Task: estimate the HSE06 result for a (001) film of GdP (about 8 Å thick, with Zr for the outermost Gd).
Answer: calculated electronic band gap 0.0 eV

Task: estimate the HSE06 result for a Zr-on-W substitution (Zr_W) in TaW2Mo5 intermetallic in I4/mmm (substituted fraction x = 1/8).
Answer: density of states N(E) averaged over approximately EF ± 0.4 eV 0.385 states/eV per atom

Task: estimate the PBEsol result for a neutral vacancy on the Cu sublattice (V_Cu) (4-fold site) in Sr2Cu6As5 (strontium copper arsenide) in I4/mmm (26-atom supercell, referenced to the pure elements).
Answer: E_form 0.0 eV

Q: What does HSE06 give for SrSiBi2O8 in P-3?
A: The calculated electronic band gap is 1.9 eV.

Task: estimate the r2SCAN result for ordered Sn0.5Ge0.5 in C2/m.
Answer: cell volume per atom 23 Å3/atom

Task: estimate the rVV10 result for a Ge-on-S substitution (Ge_S) in 1T-HfS2 in P-3m1 (dopant: Ge, 5.56%) (remark: doubtful: the moment doesn't fit the electron count, so bands are partly filled on this k-mesh).
Answer: total magnetic moment per cell 1.185 Bohr magnetons and largest local magnetic moment (spin contribution) 0.293 Bohr magnetons

Task: estimate the PBEsol result for CsNiC2N2Br in I4/mmm.
Answer: cell volume per atom 20 Å3/atom

Task: estimate the r2SCAN+rVV10 result for the (110) surface of SrPb2F6 in Immm (10.1 Å film).
Answer: conduction band minimum below the vacuum level 2.0 eV

Task: estimate the HSE06 result for S substituting for Sb in In2Al2As3Sb in P3m1 (1 in 4).
Answer: calculated largest energy gap near the Fermi level 0.762 eV and calculated E_gap (HOMO-LUMO) 0.000 eV

Task: estimate the HSE06 result for NaIrS2 (sodium iridium sulfide) in P-3m1.
Answer: calculated electronic band gap 2.2 eV

Task: estimate the HISS result for a cubic ZrCaF6(001) slab (4.3-Å-thick slab).
Answer: conduction band minimum below the vacuum level 2.1 eV

Q: What does SG4 give for a (10-11)-oriented surface of AgCu2Al4 intermetallic in R-3m (12.0-Å-thick slab)?
A: The workfunction is 4.2 eV.

Q: What does HISS give for the (100) surface of Au8Ag3 in C2/m (13.2 Å film) (remark: doubtful: it includes the strain energy of another functional's geometry)?
A: The E_surf is 1.1 J m-2.

Task: estimate the PBEsol result for Ca6Sr2Si3Ge in Pm.
Answer: ΔEf -0.5 eV/atom

Task: estimate the r2SCAN result for a (100)-oriented surface of Cd2Hg2ZnTe5 (cadmium mercury zinc telluride) in I-4m2 (4.5-Å-thick slab).
Answer: E_surf 0.2 J m-2

Q: What does HSE06 give for a (311)-oriented surface of Mg3Ga intermetallic in Pm-3m (11.7-Å-thick slab)?
A: The density of states N(E) averaged over approximately EF ± 0.2 eV is 0.345 states/eV per atom.